crystal; symmetry; case; method; remark; result
Pb2BiNbO6; P4/mmm; -; r²SCAN+rVV10; -; density of states within about 0.2 eV of the Fermi level 0.188 states/eV per atom
YPdSi2; R-3m; -; HSEsol; -; "density of states within about 0.2 eV of the Fermi level 0.277 states/eV per atom; mean Fermi velocity 7.357 10⁵ m/s"
InAl2PBi2; P3m1; -; r²SCAN+D4; -; density of states within about 0.2 eV of the Fermi level 0.079 states/eV per atom
WSi3C4; Amm2; -3% biaxial strain in the (001) plane; HSE12s; -; "density of states within about 0.2 eV of the Fermi level 0.129 states/eV per atom; energy relative to the unstrained cell 25.83 meV/atom; mean in-plane stress, positive in tension -13.04 GPa"
Zr3C2; P-3m1; -1.5% equibiaxial strain in (11-20); DFT-r2SCAN; -; "density of states within about 0.2 eV of the Fermi level 0.483 states/eV per atom; energy relative to the unstrained cell 6.906 meV/atom; mean in-plane stress, positive in tension -4.821 GPa"
Ti3Ir2Pt; P4/mmm; -2.4% equibiaxial strain in (001); DFT-PBEsol; -; "density of states within about 0.2 eV of the Fermi level 1.001 states/eV per atom; energy relative to the unstrained cell 20.62 meV/atom; mean in-plane stress, positive in tension -9.004 GPa"
Ti6AgSn; P-6m2; -; LDA+SOC; doubtful: the average over energy may be far from the value at the Fermi level itself, and can even change the other way; density of states within about 0.2 eV of the Fermi level 1.272 states/eV per atom
KCu4P3; R-3m; -; r²SCAN+D3(BJ)-ATM; -; density of states within about 0.2 eV of the Fermi level 0.437 states/eV per atom
Y2Au2Zn; Cmmm; -; rev-vdW-DF2; -; density of states within about 0.2 eV of the Fermi level 0.764 states/eV per atom
AlB2As2Sb; Imm2; -; DFT-HSE06; -; density of states within about 0.2 eV of the Fermi level 0.047 states/eV per atom
TiRu2IrAl2; Cmmm; -; WC; -; density of states within about 0.2 eV of the Fermi level 0.405 states/eV per atom
ScIr3C; Pm-3m; -; DFT-PBEsol; -; "density of states within about 0.2 eV of the Fermi level 0.504 states/eV per atom; shear modulus (Hill average) 83.40 GPa; Young's modulus (Hill average) 227.4 GPa; elastic constant C11 395.8 GPa; elastic constant C12 218.9 GPa; elastic constant C44 80.19 GPa"
ordered Sn0.25Ge0.125Si0.625; P3m1; (0001) plane strained biaxially by +1.6%, remaining dimensions unchanged; WC; doubtful: the average over energy may be far from the value at the Fermi level itself, and can even change the other way; density of states within about 0.2 eV of the Fermi level 0.093 states/eV per atom
HfW2C3; P-3m1; -; DFT-r2SCAN; -; "density of states within about 0.2 eV of the Fermi level 0.434 states/eV per atom; Drude plasma energy (mean over directions) 5.687 eV; Drude plasma energy (in the basal plane) 5.786 eV; Drude plasma energy (along c) 5.482 eV; resistivity times mean free path, ρλ (mean over directions) 9.018 10⁻¹⁶ Ω m²; resistivity times mean free path, ρλ (in the basal plane) 8.693 10⁻¹⁶ Ω m²"
Hf2Ge; I4/mcm; uniaxially strained by +1.5% along [100]; WC; doubtful; density of states within about 0.2 eV of the Fermi level 0.381 states/eV per atom
LaAuSn; P63mc; -1% equibiaxial strain in (0001); DFT (LDA); doubtful: the average over energy may be far from the value at the Fermi level itself, and can even change the other way; density of states within about 0.2 eV of the Fermi level 0.353 states/eV per atom